Computed values

the reaction RhCl(PF3)2* → Rh(PF3)2* + Cl* on Rh(211) | harmonic transition-state theory on optB88-vdW//rev-vdW-DF2 (remark: the same calculation in rev-vdW-DF2 missed its lab check on barriers; a bond is so stretched that an adsorbate may be little more than its pieces; it probably has a faster way to split) | log10 of the forward rate constant in s⁻¹ (200 °C) 11.6 | log10 of the forward rate constant in s⁻¹ (300 °C) 11.7 | log10 of the forward rate constant in s⁻¹ (400 °C) 11.8
reaction cyclo[C(CH3)CH2CH2CHCH]* → MeCpH* + H* on Si-terminated PtSi(011) (axes b < a < c), MeCpH: 1-methylcyclopentadiene | harmonic transition-state theory on r2SCAN+rVV10//rev-vdW-DF2 (remark: the same calculation in rev-vdW-DF2 missed its lab check on barriers) | log10 of the forward rate constant in s⁻¹ (200 °C) 3.8 | log10 of the forward rate constant in s⁻¹ (300 °C) 5.6 | log10 of the forward rate constant in s⁻¹ (400 °C) 6.8 | log10 of the backward rate constant in s⁻¹ (300 °C, per site at unit coverages) 0.1
the reaction AlHCl2* → AlHCl* + Cl* on Al/Sc-terminated Al3Sc(111) | harmonic transition-state theory on RPBE//rev-vdW-DF2 | log10 of the forward rate constant in s⁻¹ (200 °C) 11.3 | log10 of the forward rate constant in s⁻¹ (300 °C) 11.5 | log10 of the forward rate constant in s⁻¹ (400 °C) 11.6 | log10 of the backward rate constant in s⁻¹ (300 °C, per site at unit coverages) 9.4 | log10 of the reaction probability per collision from the gas (300 °C) 0.0
the reaction CHC* → C2* + H* on Ru(0001) precovered with 5.9 N per nm², 1.02 nm² cell | harmonic transition-state theory on optB88-vdW//rev-vdW-DF2 (remark: the same calculation in rev-vdW-DF2 missed its lab check on clean surfaces' barriers; the layer rearranges into a higher form than its reference, and a lower one may exist) | log10 of the forward rate constant in s⁻¹ (200 °C) -4.4 | log10 of the forward rate constant in s⁻¹ (300 °C) -1.3 | log10 of the forward rate constant in s⁻¹ (400 °C) 0.9 | log10 of the backward rate constant in s⁻¹ (300 °C, per site at unit coverages) 4.1